Computed values

Q: What does HSE give for a defect pair of Ga-site Mn and N-site S (Mn_Ga–S_N) in wurtzite gallium nitride (space group P6_3mc) (in its lowest form at each charge) (remark: the pair may not be bound; a doubtful electronic state; not checked against measurements)?
A: The defect level E(+2/+1) − Ev, hydrostatic strain with ΔV/V₀ = -1.5% is 0.355 eV, the ε(+2/+1) − E_VBM at -2% biaxial (001) strain is 0.393 eV, the ε(+2/+1) − E_VBM at +2% biaxial (001) strain is 0.283 eV, the thermodynamic transition level (+2/+1) relative to the valence band maximum, uniaxial stress along [100] giving -1% strain, energetically preferred orientation is 0.293 eV and the thermodynamic transition level (+2/+1) relative to the valence band maximum, uniaxial stress along [100] giving +1% strain, energetically preferred orientation is 0.290 eV.

Q: What does HSE give for Se-site As (As_Se) in zincblende zinc selenide (in its lowest form at each charge) (remark: not checked against measurements)?
A: The defect level E(0/-1) − Ev, hydrostatic strain with ΔV/V₀ = -1.5% is 0.573 eV, the defect level E(0/-1) − Ev, hydrostatic strain with ΔV/V₀ = +1.5% is 0.591 eV, the (0/-1) transition level above the valence band maximum under -2% biaxial (001) in-plane strain, for the lowest-energy orientation is 0.564 eV, the (0/-1) transition level above the valence band maximum under +2% biaxial (001) in-plane strain, for the lowest-energy orientation is 0.538 eV, the thermodynamic transition level (0/-1) relative to the valence band maximum, uniaxial stress along [110] giving -1% strain, energetically preferred orientation is 0.560 eV and the thermodynamic transition level (0/-1) relative to the valence band maximum, uniaxial stress along [110] giving +1% strain, energetically preferred orientation is 0.572 eV.

Q: What does HSE give for a defect pair of Si-site Al and Si-site Mg (Al_Si–Mg_Si) in 4H-silicon carbide (space group P6_3mc) (in its lowest form at each charge) (remark: the spin is unsure; the pair may not be bound; its two charges lie on unlike sites or axes; not checked against measurements)?
A: The defect level E(-1/-2) − Ev, hydrostatic strain with ΔV/V₀ = -1.5% is 1.057 eV, the defect level E(-1/-2) − Ev, hydrostatic strain with ΔV/V₀ = +1.5% is 1.041 eV, the ε(-1/-2) − E_VBM at -2% biaxial (001) strain is 0.942 eV, the ε(-1/-2) − E_VBM at +2% biaxial (001) strain is 0.965 eV, the thermodynamic transition level (-1/-2) relative to the valence band maximum, uniaxial stress along [100] giving -1% strain, energetically preferred orientation is 0.985 eV and the thermodynamic transition level (-1/-2) relative to the valence band maximum, uniaxial stress along [100] giving +1% strain, energetically preferred orientation is 1.025 eV.

Task: estimate the HSE result for Ga on Al's site next to N on O's site in alpha-Al2O3 (space group R-3c) (in its lowest form at each charge) (remark: the spin is unsure; the supercell may bias an open shell's anisotropy; not checked against measurements).
Answer: defect level E(+1/0) − Ev, hydrostatic strain with ΔV/V₀ = -1.5% 1.285 eV, defect level E(+1/0) − Ev, hydrostatic strain with ΔV/V₀ = +1.5% 1.343 eV, ε(+1/0) − E_VBM at -2% biaxial (001) strain 1.071 eV, ε(+1/0) − E_VBM at +2% biaxial (001) strain 1.342 eV, thermodynamic transition level (+1/0) relative to the valence band maximum, uniaxial stress along [100] giving -1% strain, energetically preferred orientation 1.282 eV and thermodynamic transition level (+1/0) relative to the valence band maximum, uniaxial stress along [100] giving +1% strain, energetically preferred orientation 1.320 eV

Task: estimate the HSE result for a Se substitutional (Se_Ge) in diamond-cubic germanium (in its lowest form at each charge).
Answer: defect level E(+1/0) − Ev, hydrostatic strain with ΔV/V₀ = -1.5% 0.520 eV, defect level E(+1/0) − Ev, hydrostatic strain with ΔV/V₀ = +1.5% 0.465 eV, ε(+1/0) − E_VBM at -2% biaxial (001) strain 0.422 eV, ε(+1/0) − E_VBM at +2% biaxial (001) strain 0.254 eV, (+1/0) charge transition level above the VBM at -1% strain under uniaxial stress along [110] 0.430 eV and (+1/0) charge transition level above the VBM at +1% strain under uniaxial stress along [110] 0.430 eV

Task: estimate the HSE result for a defect pair of a Bi substitutional and a Zn substitutional (Bi_Si–Zn_Si) in diamond cubic silicon (space group Fd-3m) (in its lowest form at each charge).
Answer: defect level E(0/-1) − Ev, hydrostatic strain with ΔV/V₀ = -1.5% 0.297 eV, defect level E(0/-1) − Ev, hydrostatic strain with ΔV/V₀ = +1.5% 0.307 eV, (0/-1) transition level above the valence band maximum under -2% biaxial (001) in-plane strain, for the lowest-energy orientation 0.267 eV, (0/-1) transition level above the valence band maximum under +2% biaxial (001) in-plane strain, for the lowest-energy orientation 0.198 eV, thermodynamic transition level (0/-1) relative to the valence band maximum, uniaxial stress along [110] giving -1% strain, energetically preferred orientation 0.257 eV and thermodynamic transition level (0/-1) relative to the valence band maximum, uniaxial stress along [110] giving +1% strain, energetically preferred orientation 0.293 eV

Q: What does HSE give for a defect pair of Si-site P and Si-site Sn (P_Si–Sn_Si) in alpha-quartz silica (space group P3_221) (in its lowest form at each charge) (remark: the supercell may bias an open shell's anisotropy; not checked against measurements)?
A: The defect level E(+1/0) − Ev, hydrostatic strain with ΔV/V₀ = -1.5% is 4.831 eV, the defect level E(+1/0) − Ev, hydrostatic strain with ΔV/V₀ = +1.5% is 4.736 eV, the ε(+1/0) − E_VBM at -2% biaxial (001) strain is 4.863 eV, the ε(+1/0) − E_VBM at +2% biaxial (001) strain is 4.693 eV, the thermodynamic transition level (+1/0) relative to the valence band maximum, uniaxial stress along [100] giving -1% strain, energetically preferred orientation is 4.804 eV and the thermodynamic transition level (+1/0) relative to the valence band maximum, uniaxial stress along [100] giving +1% strain, energetically preferred orientation is 4.761 eV.

Task: estimate the HSE result for Nb on Hf's site next to interstitial N in monoclinic HfO2 (space group P21/c) (in its lowest form at each charge) (remark: the pair may not be bound; the supercell may bias an open shell's anisotropy; not checked against measurements).
Answer: defect level E(+3/+2) − Ev, hydrostatic strain with ΔV/V₀ = -1.5% 1.574 eV, defect level E(+3/+2) − Ev, hydrostatic strain with ΔV/V₀ = +1.5% 1.629 eV, ε(+3/+2) − E_VBM at -2% biaxial (001) strain 1.667 eV, ε(+3/+2) − E_VBM at +2% biaxial (001) strain 1.606 eV, (+3/+2) charge transition level above the VBM at -1% strain under uniaxial stress along [100] 1.601 eV and (+3/+2) charge transition level above the VBM at +1% strain under uniaxial stress along [100] 1.585 eV

Q: What does HSE give for a defect pair of Zn-site Al and a S vacancy defect (Al_Zn–Vac_S) in zincblende zinc sulfide (space group F-43m) (in its lowest form at each charge) (remark: the pair may not be bound; not checked against measurements)?
A: The defect level E(+1/-1) − Ev, hydrostatic strain with ΔV/V₀ = -1.5% is 2.534 eV, the defect level E(+1/-1) − Ev, hydrostatic strain with ΔV/V₀ = +1.5% is 2.613 eV, the (+1/-1) transition level above the valence band maximum under -2% biaxial (001) in-plane strain, for the lowest-energy orientation is 2.399 eV, the (+1/-1) transition level above the valence band maximum under +2% biaxial (001) in-plane strain, for the lowest-energy orientation is 2.501 eV, the thermodynamic transition level (+1/-1) relative to the valence band maximum, uniaxial stress along [110] giving -1% strain, energetically preferred orientation is 2.522 eV and the thermodynamic transition level (+1/-1) relative to the valence band maximum, uniaxial stress along [110] giving +1% strain, energetically preferred orientation is 2.544 eV.

Task: estimate the HSE result for a defect pair of Al-site Ga and Al-site Si (Ga_Al–Si_Al) in wurtzite aluminum nitride (space group P6_3mc) (in its lowest form at each charge) (remark: its two charges lie on unlike sites or axes; not checked against measurements).
Answer: defect level E(+1/-1) − Ev, hydrostatic strain with ΔV/V₀ = -1.5% 5.466 eV, defect level E(+1/-1) − Ev, hydrostatic strain with ΔV/V₀ = +1.5% 5.316 eV, ε(+1/-1) − E_VBM at -2% biaxial (001) strain 5.620 eV, ε(+1/-1) − E_VBM at +2% biaxial (001) strain 5.115 eV, thermodynamic transition level (+1/-1) relative to the valence band maximum, uniaxial stress along [100] giving -1% strain, energetically preferred orientation 5.436 eV and thermodynamic transition level (+1/-1) relative to the valence band maximum, uniaxial stress along [100] giving +1% strain, energetically preferred orientation 5.341 eV

Q: What does HSE give for a defect pair of Hf-site Ta and a Hf vacancy defect (Ta_Hf–Vac_Hf) in ordered Hf0.5Zr0.5O2 (space group Pc) (an ordered alloy, in its lowest form at each charge) (remark: not checked against measurements)?
A: The defect level E(-1/-3) − Ev, hydrostatic strain with ΔV/V₀ = -1.5% is 1.845 eV, the defect level E(-1/-3) − Ev, hydrostatic strain with ΔV/V₀ = +1.5% is 1.753 eV, the ε(-1/-3) − E_VBM at -2% biaxial (001) strain is 1.939 eV, the ε(-1/-3) − E_VBM at +2% biaxial (001) strain is 1.670 eV, the (-1/-3) charge transition level above the VBM at -1% strain under uniaxial stress along [100] is 1.818 eV and the (-1/-3) charge transition level above the VBM at +1% strain under uniaxial stress along [100] is 1.774 eV.

Task: estimate the HSE result for Cr on Ga's site in zinc-blende GaP (space group F-43m) (in its lowest form at each charge) (remark: not checked against measurements).
Answer: defect level E(0/-1) − Ev, hydrostatic strain with ΔV/V₀ = -1.5% 0.957 eV, defect level E(0/-1) − Ev, hydrostatic strain with ΔV/V₀ = +1.5% 0.917 eV, (0/-1) transition level above the valence band maximum under -2% biaxial (001) in-plane strain, for the lowest-energy orientation 0.924 eV, (0/-1) transition level above the valence band maximum under +2% biaxial (001) in-plane strain, for the lowest-energy orientation 0.723 eV, thermodynamic transition level (0/-1) relative to the valence band maximum, uniaxial stress along [110] giving -1% strain, energetically preferred orientation 0.880 eV and thermodynamic transition level (0/-1) relative to the valence band maximum, uniaxial stress along [110] giving +1% strain, energetically preferred orientation 0.919 eV